Simulation summary

ScInN2 [Pmm2] by LDA (remark: doubtful: it includes the strain energy of another functional's geometry) -> formation enthalpy -1.12 eV/atom
ZnSn3O4 [Pmm2] by HSE06 (remark: doubtful: it includes the strain energy of another functional's geometry) -> formation enthalpy -1.17 eV/atom
InGaSeTe [P3m1], -1.5% biaxial (0001) strain at constant perpendicular cell length by HSE06+D3 (remark: without LO-TO splitting) -> highest phonon wavenumber at q = 0 (without LO–TO splitting) 263 1/cm
Li4HgP2 [R-3m] by PBEsol+D3(BJ) -> volume per atom 17.7 Å^3/atom